DFT results

(1 0 0) AgLuTe$_2$ surface (P$\bar{4}$2$_1$m), 3.4 Å slab by HSE06 -> conduction band minimum below the vacuum level 3.9 eV
(1 1 0) InLaOSe$_2$ surface (Aem2), 10.6 Å slab by HISS -> conduction band minimum below the vacuum level 3.5 eV
(1 0 0) orthorhombic InLiS$_2$ surface, 10.3 Å slab by optB88-vdW -> conduction band minimum below the vacuum level 4.4 eV
K2AgAuTe2 (P-6m2), (11-20) surface, 9.4 Å film by WC -> conduction band minimum below the vacuum level 2.4 eV